DFT results

## a-SiO2 with a surface OH coverage of 4.1 per nm², trimethylaluminium adsorbed on a full inhibitor layer of (dimethylamino)trimethylsilane (bound by SiMe3(NMe2) + H* → SiC3H9* + C2H7N; 2.8 per nm²), 1.45 nm² periodic slab model
transition-state theory on optB88-vdW//r2SCAN+rVV10 results
remark: not checked against measurements; one patch of a glass that a learned potential made; the slab has a lower form; with estimated vibrations
Arrhenius activation energy of molecular desorption (250 °C): 0.56 eV
log10 of the rate constant of molecular desorption in s⁻¹ (150 °C): 9.1
log10 of the rate constant of molecular desorption in s⁻¹ (250 °C): 10.4
log10 of the rate constant of molecular desorption in s⁻¹ (350 °C): 11.3

## amorphous Si3N4 with 4.3 NH2 and 4.3 NH per nm², SiHCl3 adsorbed, 1.16 nm² cell
transition-state theory on optB88-vdW//r2SCAN+rVV10 results
remark: not checked against measurements; includes a surface proton's move; one patch of a glass that a learned potential made; the slab has a lower form
Arrhenius activation energy of molecular desorption (250 °C): 0.85 eV
log10 of the rate constant of molecular desorption in s⁻¹ (150 °C): 7.8
log10 of the rate constant of molecular desorption in s⁻¹ (250 °C): 9.7
log10 of the rate constant of molecular desorption in s⁻¹ (350 °C): 11.0
log10 of the rate constant of molecular desorption in s⁻¹ (450 °C): 12.0

## bare W(110) slab, HfI4 adsorbed on a full inhibitor layer of pyridine (bound by pyridine → C5H4N* + ½ H2; 4.7 per nm²), less one molecule per cell,, 1.48 nm² periodic slab model
transition-state theory on rev-vdW-DF2//r2SCAN+rVV10 results
remark: not checked against measurements; it binds more strongly between the inhibitors; with estimated vibrations
Arrhenius activation energy of molecular desorption (250 °C): 0.81 eV
log10 of the rate constant of molecular desorption in s⁻¹ (150 °C): 8.2
log10 of the rate constant of molecular desorption in s⁻¹ (250 °C): 10.1
log10 of the rate constant of molecular desorption in s⁻¹ (350 °C): 11.4